Simulation summary

[DFT-r2SCAN] PdGdSb, (101̄0)-oriented film, slab thickness of about 8 Å: density of states within about 0.2 eV of the Fermi level = 0.226 states/eV per atom, spin polarisation near the Fermi level = 57.29 %, largest spin moment on one atom = 6.823 μB
[r2SCAN+rVV10] LaYAl2 (P4/mmm), (110) surface, 5.2 Å film: density of states within about 0.2 eV of the Fermi level = 0.722 states/eV per atom
[rMS-RPBEl] CuPd₃ (P6₃/mmc), (0001) surface, 8.9 Å thick layer: density of states within about 0.2 eV of the Fermi level = 1.151 states/eV per atom
[mBEEF] RuTa, (010)-oriented film, ~10 Å thick, outermost Ru replaced by Ni: density of states within about 0.2 eV of the Fermi level = 1.248 states/eV per atom